| Compound | Space group | System | Method | Distance from the Ag atom to its nearest neighbour, O (charge +1) [Å] | Displacement of the Ag atom from the lattice site (charge +1) [Å] | Distance from the Ag atom to its nearest neighbour, O (charge 0) [Å] | Displacement of the Ag atom from the lattice site (charge 0) [Å] | Distance from the Ag atom to its nearest neighbour, O (charge -1) [Å] | Displacement of the Ag atom from the lattice site (charge -1) [Å] |
|---|---|---|---|---|---|---|---|---|---|
| ZrO2 | Pca21 | Ag on Zr's site | DD-RSH-CAM | 1.98 | 0.24 | 1.98 | 0.24 | 2.12 | 0.23 |